alpha-Al2O3 [R-3c], hydrogen in an interstitial position paired with a magnesium-on-aluminum substitution, net spin 1 μB at charge -1 and 0 μB at charge -2, in a metastable form at charge -1 / DD-r²SCAN (remark: one charge is never the lowest (negative U); the pair isn't bound at some charges; such barriers missed their lab check, and real ones can be far lower) / electron capture barrier Eb (classical, CCD, initial charge state q = -1) 0.15 eV / Marcus electron-capture barrier, q = -1 0.10 eV / classical hole capture barrier at charge -2 from the configuration coordinate diagram 1.83 eV / Marcus barrier height for hole trapping at the defect with charge -2 1.26 eV
bixbyite In2O3 [Ia-3], Se on O's site, net spin 0 μB at charge +4 and 1 μB at charge +3 / r2SCAN (remark: it has rearranged away from the named sites; one charge is never the lowest (negative U); from an extrapolated curve; such barriers missed their lab check, and real ones can be far lower) / electron capture barrier Eb (classical, CCD, initial charge state q = +4) 0.20 eV / Marcus electron-capture barrier, q = +4 0.16 eV
monoclinic HfO2 [P21/c], N on O's site next to a vacancy of O, on the O site with 3 Hf neighbours at a mean 2.08 Å and the O site with 3 Hf neighbours at a mean 2.08 Å, net spin 0 μB at charge +3 and 1 μB at charge +2, in a metastable form at charge +2 / r2SCAN (remark: one charge is never the lowest (negative U); from an extrapolated curve; such barriers missed their lab check, and real ones can be far lower) / electron capture barrier Eb (classical, CCD, initial charge state q = +3) 0.08 eV
4H-SiC [P63mc], fluorine-on-carbon substitution paired with antisite carbon on the silicon sublattice, on the hexagonal site of Si and the quasi-cubic site of C, and after taking an electron on the hexagonal site of C and the hexagonal site of Si, net spin 1 μB at charge -2 and 0 μB at charge -3, in a metastable form at charge -3 / HISS (remark: one charge is never the lowest (negative U); such barriers missed their lab check, and real ones can be far lower) / electron capture barrier Eb (classical, CCD, initial charge state q = -2) 0.07 eV / Marcus electron-capture barrier, q = -2 0.07 eV